First-principles data

Formula, Symmetry, Theory, Result
Y2RhSi2, "C2/m, No. 12", r²SCAN, Rh-site V_zz 4.68 ×10²¹ V/m²; EFG asymmetry (Rh) 0.72
ordered Ni3Sn0.75Si0.25, "P4/mmm, No. 123", r²SCAN, compression modulus 197 GPa
Sc4Pd2CuAl, "R-3m, No. 166", r²SCAN, modulus of rigidity 39.7 GPa; modulus of elasticity 106 GPa; transverse contraction ratio 0.33; mass density 5.54 g cm⁻³; bulk modulus (K) 103 GPa; Ranganathan–Ostoja-Starzewski anisotropy index 0.30
Zr4Fe7Ge6, Im-3m, r²SCAN, PDOS(E_F) of zirconium 4d orbitals per eV per atom of Zr 0.28; PDOS(E_F) of iron 3d orbitals per eV per atom of Fe 0.57; PDOS(E_F) of germanium 4s orbitals per eV per atom of Ge 0.009; PDOS(E_F) of germanium 4p orbitals per eV per atom of Ge 0.12